Simulation summary

[SevenNet-l3i5+D3(BJ) (machine-learned potential)] Sb2SeTe2, sheet: ΔEf = -0.09 eV/atom
[PBE] HfMoSi4TiW (Pm, No. 6), 2:2 superlattice: ΔEf = -0.29 eV/atom
[optB88-vdW] CdNiO2 (P3m1) (remark: doubtful: it includes the strain energy of another functional's geometry): ΔEf = -0.91 eV/atom
[PBE] Mo6NbW (Pmmm, No. 47), 1:1 superlattice: ΔEf = -0.05 eV/atom
[PBEsol] La3Pb (Pm-3m): ΔEf = -0.43 eV/atom
[PET-OMAD-S (machine-learned potential)] AlC2GaTi4 (P-6m2, No. 187), 1:1 superlattice: ΔEf = -0.80 eV/atom
[PET-OMAD-S (machine-learned potential)] Ba4BiSb (I4mm, No. 107), 1:1 superlattice: ΔEf = -0.83 eV/atom
[rSCAN] SnGeSi4 (I-4m2), 1 + 1 superlattice: ΔEf = 0.10 eV/atom
[AM05] S3Sn2Te (C2, No. 5) (remark: doubtful: it includes the strain energy of another functional's geometry): ΔEf = -0.21 eV/atom
[PBE] WMoSe2S2 (P3m1), 4 + 4 superlattice (remark: doubtful: it includes the strain energy of another functional's geometry): ΔEf = -0.75 eV/atom
[LDA] HfTiNb2C2N2 (P3m1), 1 + 1 superlattice: ΔEf = -1.28 eV/atom
[PBE+D3(BJ)] Al2CaPbSi (P3m1, No. 156) (remark: doubtful: it includes the strain energy of another functional's geometry): ΔEf = -0.13 eV/atom
[WC] As4CdMgSi2 (I-4, No. 82) (remark: doubtful: it includes the strain energy of another functional's geometry): ΔEf = -0.19 eV/atom
[PBEsol] WMoP2SbAs (Cm), 1 + 1 superlattice: ΔEf = -0.19 eV/atom
[PBE+D3(BJ)] TaSe2, sheet: ΔEf = -0.68 eV/atom
[PBEsol] calcite-type BInO3 (R-3c, No. 167): ΔEf = -2.13 eV/atom
[PBEsol] CHfNZr (C2/m, No. 12), 1:1 superlattice (remark: doubtful: it includes the strain energy of another functional's geometry): ΔEf = -1.53 eV/atom
[PET-MAD-S 1.6 (machine-learned potential)] Cd3HgSSeTe2 (P3m1, No. 156), 2:2 superlattice: ΔEf = -0.55 eV/atom
[rVV10] Bi3La4Sb (Pm-3m, No. 221) (remark: doubtful: it includes the strain energy of another functional's geometry): ΔEf = -1.09 eV/atom
[LDA] AlCuO2 (P3m1, No. 156) (remark: doubtful: it includes the strain energy of another functional's geometry): ΔEf = -1.83 eV/atom
[PBEsol] CNbSSb (Imm2, No. 44): ΔEf = -0.05 eV/atom
[PET-OMAD-S (machine-learned potential)] Ti2MoWCN (Pmm2), 2 + 2 superlattice: ΔEf = -0.71 eV/atom
[LDA] PbSeSnTe (R3m, No. 160) (remark: doubtful: it includes the strain energy of another functional's geometry): ΔEf = -0.35 eV/atom
[PET-OMAD-S (machine-learned potential)] Cd4S3Se3Zn2 (Pm, No. 6), 1:1 superlattice: ΔEf = -0.62 eV/atom
[PET-MAD-S 1.6 (machine-learned potential)] Si4TaTiZr2 (Pm, No. 6), 1:1 superlattice: ΔEf = -0.81 eV/atom
[r²SCAN] AlGaIn2Sb4 (Pm, No. 6), 2:2 superlattice: ΔEf = -0.22 eV/atom
[PBE+D3] Cd2MgSe4Zn (Pc, No. 7), 2:2 superlattice (remark: doubtful: it includes the strain energy of another functional's geometry): ΔEf = -0.78 eV/atom
[PBEsol] Al2AsIn2P2Sb (Pmm2, No. 25), 1:1 superlattice: ΔEf = -0.26 eV/atom
[LAK] CsKP2Sn2 (P3m1, No. 156), 1:1 superlattice: ΔEf = -0.42 eV/atom
[PBE] GeHfO8SiZr (P2, No. 3), 2:2 superlattice (remark: doubtful: it includes the strain energy of another functional's geometry): ΔEf = -2.78 eV/atom
[PBE] AlBrLiP (P63mc, No. 186) (remark: doubtful: it includes the strain energy of another functional's geometry): ΔEf = -0.23 eV/atom
[PBEsol] GeRu2Si (P21, No. 4) (remark: doubtful: it includes the strain energy of another functional's geometry): ΔEf = -0.48 eV/atom